Calculated properties

As1 Au1 Ca1 O6 Sr1 [Cm]
functional: DFT-PBEsol
mixing enthalpy with respect to C2/m Sr2AuAsO6 and C2/m Ca2AuAsO6: 8.239 meV/atom